Relaxed structures from a DFT study of the aqueous equilibrium [Sn(C2H4NO2)(H2O)2]⁺ + C2H4NO2⁻ ⇌ [Sn(C2H4NO2)2] + 2 H2O; ligand, in any protonation state: glycinate

They can include metastable forms and fragments. Learned potentials proposed many of the starting structures.

A dissolved species (4 C, 8 H, 2 N, 4 O and 1 Sn atoms, singlet), relaxed in B3LYP-D4 in a continuum of water:
19
pbc="F F F"
Sn -1.833 0.276 -0.263
N -0.906 -1.626 -1.493
C 0.26 -2.142 -0.773
C 0.155 -1.902 0.733
O -0.676 -0.998 1.13
O 0.879 -2.547 1.504
H -1.638 -2.338 -1.561
H -0.663 -1.356 -2.448
H 1.161 -1.608 -1.112
H 0.427 -3.216 -0.948
N -0.774 1.884 1.249
C 0.645 2.003 0.905
C 0.895 1.742 -0.58
O -0.022 1.106 -1.23
O 1.96 2.113 -1.092
H -0.898 1.605 2.224
H -1.254 2.78 1.131
H 1.216 1.24 1.457
H 1.066 2.985 1.167

A dissolved species (4 C, 8 H, 2 N, 4 O and 1 Sn atoms, singlet), relaxed in B3LYP-D4 in a continuum of water:
19
pbc="F F F"
Sn -1.819 -0.425 0.174
N -0.807 -1.138 -1.937
C 0.322 -0.259 -2.248
C 0.125 1.147 -1.681
O 0.81 2.081 -2.118
O -0.741 1.284 -0.733
H -1.527 -1.078 -2.662
H -0.515 -2.116 -1.887
H 0.515 -0.18 -3.328
H 1.233 -0.66 -1.777
N -0.861 0.745 2.1
C 0.575 0.469 2.163
C 0.92 -0.899 1.575
O 0.047 -1.444 0.796
O 2.017 -1.414 1.834
H -1.046 1.749 2.046
H -1.337 0.399 2.938
H 1.114 1.214 1.557
H 0.975 0.524 3.187

A dissolved species (4 C, 8 H, 2 N, 4 O and 1 Sn atoms, singlet), relaxed in B3LYP-D4 in a continuum of water:
19
pbc="F F F"
Sn 0.179 1.334 -1.047
N 1.662 -0.589 -1.406
C 2.551 -0.756 -0.254
C 1.959 -0.17 1.028
O 2.461 -0.474 2.118
O 0.97 0.651 0.907
H 1.032 -1.388 -1.507
H 2.194 -0.514 -2.276
H 2.816 -1.808 -0.068
H 3.489 -0.209 -0.438
N -1.697 1.622 0.491
C -2.333 0.326 0.737
C -2.167 -0.628 -0.446
O -1.223 -0.366 -1.286
O -2.905 -1.618 -0.537
H -1.386 2.056 1.362
H -2.354 2.273 0.052
H -1.846 -0.158 1.598
H -3.404 0.416 0.97

A dissolved species with 12 outer waters (4 C, 32 H, 2 N, 16 O and 1 Sn atoms, singlet), relaxed in B3LYP-D4 in a continuum of water:
55
pbc="F F F"
Sn -1.57 1.068 -1.004
N -0.057 0.326 -2.776
C 1.257 0.934 -2.572
C 1.152 2.302 -1.907
O 2.132 3.062 -1.892
O 0.027 2.595 -1.347
H -0.455 0.607 -3.675
H 0.003 -0.701 -2.764
H 1.835 1.04 -3.503
H 1.847 0.301 -1.892
N -1.05 1.843 1.236
C 0.264 1.34 1.635
C 0.597 0.028 0.939
O -0.166 -0.345 -0.023
O 1.598 -0.62 1.3
H -1.089 2.863 1.339
H -1.78 1.422 1.823
H 1.041 2.063 1.345
H 0.35 1.186 2.722
O 2.077 -4.552 1.025
H 2.09 -5.376 0.514
H 2.242 -3.833 0.363
O -0.749 -1.748 3.49
H -0.626 -2.512 2.865
H -0.968 -2.154 4.343
O -3.74 -1.493 0.391
H -3.405 -0.991 1.178
H -4.053 -0.817 -0.229
O -2.774 -0.191 2.588
H -2.048 -0.764 2.953
H -3.435 -0.132 3.294
O 2.345 -2.399 -0.638
H 1.567 -2.479 -1.241
H 2.063 -1.75 0.056
O 2.195 4.579 0.518
H 1.273 4.669 0.838
H 2.122 4.098 -0.334
O -0.52 4.844 1.361
H -0.852 5.071 0.458
H -0.742 5.603 1.92
O 0.142 -2.612 -2.295
H 0.176 -3.323 -2.952
H -0.626 -2.828 -1.71
O -0.497 -3.822 1.778
H -0.965 -3.625 0.936
H 0.414 -4.096 1.516
O -1.106 5.09 -1.298
H -2.029 4.952 -1.561
H -0.679 4.207 -1.396
O 4.372 -1.211 -2.093
H 3.632 -1.613 -1.577
H 4.031 -0.35 -2.377
O -1.892 -3.218 -0.562
H -2.407 -3.988 -0.846
H -2.564 -2.549 -0.262

A dissolved species with 12 outer waters (4 C, 34 H, 2 N, 17 O and 1 Sn atoms, singlet), relaxed in B3LYP-D4 in a continuum of water:
58
pbc="F F F"
Sn -1.425 -0.575 -0.871
N -0.889 -1.882 1.13
C -0.716 -1.002 2.285
C -1.544 0.271 2.171
O -1.705 0.978 3.184
O -2.008 0.572 1.013
H -0.04 -2.428 0.958
H -1.652 -2.545 1.287
H 0.336 -0.686 2.348
H -0.965 -1.494 3.238
N -0.806 1.733 -1.431
C 0.384 2.125 -0.681
C 1.262 0.92 -0.379
O 0.737 -0.24 -0.489
O 2.449 1.089 -0.024
H -1.556 2.422 -1.31
H -0.579 1.672 -2.432
H 0.091 2.554 0.29
H 0.995 2.88 -1.202
O 0.291 -2.754 -1.976
H -0.084 -3.458 -2.526
H 0.851 -2.208 -2.584
O -4.283 2.009 0.55
H -4.958 1.432 0.161
H -3.498 1.433 0.717
O -2.001 4.831 1.78
H -2.22 4.6 0.849
H -2.625 4.276 2.304
O -3.627 2.991 3.125
H -2.938 2.288 3.185
H -4.131 2.73 2.329
O 1.8 -3.334 0.23
H 1.252 -3.207 -0.583
H 1.589 -4.232 0.576
O 1.276 -5.828 1.307
H 1.519 -6.566 0.726
H 0.336 -5.971 1.5
O 0.079 3.298 2.866
H -0.442 2.496 3.055
H -0.571 3.89 2.423
O 0.337 1.126 -4.143
H 0.873 0.329 -3.921
H -0.347 0.802 -4.748
O 1.855 -1.103 -3.489
H 2.636 -0.881 -2.906
H 2.234 -1.499 -4.288
O 2.968 -1.176 1.687
H 2.836 -0.403 1.101
H 2.515 -1.908 1.22
O -2.822 3.916 -0.753
H -3.318 4.506 -1.339
H -3.483 3.277 -0.392
O 3.913 -0.552 -1.84
H 4.103 -1.435 -1.439
H 3.505 -0.023 -1.123
O 4.331 -3.078 -0.794
H 4.448 -3.723 -1.506
H 3.431 -3.259 -0.424
